Simulation summary

Q: What does r2SCAN give for a (010)-oriented surface of Lu2Pt (space group Pnma, #62)?
A: The E_vac − EF is 3.34 eV.

Task: estimate the r2SCAN result for a (111)-oriented surface of L12 Fe3Ga.
Answer: E_vac − EF 4.74 eV

Task: estimate the r2SCAN result for the (10-10) surface of Er3CuAl3Ge2 (space group P-62m).
Answer: E_vac − EF 3.06 eV

Task: estimate the r2SCAN result for a (114)-oriented surface of Co4Ge4Zr3 (space group Immm, #71).
Answer: E_vac − EF 4.26 eV

Task: estimate the r2SCAN result for a (100)-oriented surface of Ge4Nb2Ta3 (space group P21/c, #14).
Answer: E_vac − EF 4.71 eV

Task: estimate the r2SCAN result for a (101)-oriented surface of BNiTa4 (space group P4/nbm, #125) (spin-restricted).
Answer: E_vac − EF 4.04 eV

Task: estimate the r2SCAN result for a (151)-oriented surface of HgIn3Zr2 (space group Cmmm, #65).
Answer: E_vac − EF 4.07 eV

Task: estimate the r2SCAN result for the (110) surface of BaZn11 (space group I41/amd).
Answer: E_vac − EF 3.40 eV

Q: What does r2SCAN+rVV10 give for a (221)-oriented surface of Gd3OTl (space group Pm-3m, #221)?
A: The E_vac − EF is 3.28 eV.

Q: What does r2SCAN give for a (10-3)-oriented surface of Ge3Ni4Sn (space group P21/m, #11) (spin-restricted)?
A: The E_vac − EF is 4.42 eV.

Task: estimate the PBEsol result for a (112)-oriented surface of Ru2YZr (space group P4/mmm, #123).
Answer: E_vac − EF 3.58 eV

Q: What does r2SCAN give for a (013)-oriented surface of Cu2Y2Zn (space group Immm, #71)?
A: The E_vac − EF is 3.35 eV.

Task: estimate the r2SCAN+rVV10 result for a (114)-oriented surface of Ga3Sc5 (space group I4/mcm, #140).
Answer: E_vac − EF 3.79 eV

Q: What does r2SCAN give for a (011)-oriented surface of Lu3Pd (space group Pnma, #62)?
A: The E_vac − EF is 3.34 eV.

Task: estimate the r2SCAN result for a (001)-oriented surface of RuTmZn (space group Imma, #74).
Answer: E_vac − EF 3.50 eV

Task: estimate the r2SCAN result for a (20-21)-oriented surface of Ga2OTi6 (space group P-3m1, #164).
Answer: E_vac − EF 3.97 eV

Task: estimate the PBEsol result for a (10-17)-oriented surface of As2BaCu4 (space group R-3m, #166).
Answer: E_vac − EF 3.88 eV

Task: estimate the r2SCAN result for the (331) surface of Ti2TcOs (space group Fm-3m).
Answer: E_vac − EF 4.18 eV

Task: estimate the RPBE result for the (100) surface of BiNiSe (space group P213) (no spin).
Answer: E_vac − EF 4.23 eV

Q: What does r2SCAN give for a (11-20)-oriented surface of Fe5Ge (space group P-3m1, #164)?
A: The E_vac − EF is 4.70 eV.

Task: estimate the r2SCAN result for a (10-10)-oriented surface of Au7Ba12Sr (space group R-3, #148).
Answer: E_vac − EF 2.25 eV

Task: estimate the r2SCAN result for a (201)-oriented surface of BaCu3Sb2 (space group C2/m, #12).
Answer: E_vac − EF 3.52 eV

Task: estimate the r2SCAN+rVV10 result for a (001)-oriented surface of AgS2Yb (space group I41/amd, #141).
Answer: E_vac − EF 4.94 eV

Task: estimate the r2SCAN result for the (111) surface of Ti2NbPd (space group Fm-3m).
Answer: E_vac − EF 4.21 eV

Task: estimate the r2SCAN result for a (10-14)-oriented surface of ζ-C3Ta4.
Answer: E_vac − EF 3.55 eV

Task: estimate the r2SCAN result for the (112) surface of TiWSi (space group Pnma).
Answer: E_vac − EF 4.42 eV

Task: estimate the PBEsol result for the (131) surface of CeCu4Al (space group Cmmm).
Answer: E_vac − EF 3.74 eV

Task: estimate the r2SCAN result for a (130)-oriented surface of CHf3P (space group Cmcm, #63).
Answer: E_vac − EF 3.71 eV

Task: estimate the r2SCAN result for a (0001)-oriented surface of Mn3Pd5Sn2 (space group R-3m, #166).
Answer: E_vac − EF 3.89 eV

Task: estimate the r2SCAN result for a (20-25)-oriented surface of Al3ZnZr2 (space group R-3m, #166).
Answer: E_vac − EF 3.84 eV

Q: What does r2SCAN give for a (001)-oriented surface of GeTi2 (space group I4/mcm, #140)?
A: The E_vac − EF is 4.37 eV.

Task: estimate the r2SCAN result for the (10-10) surface of Hf3Al (space group P63/mmc).
Answer: E_vac − EF 3.48 eV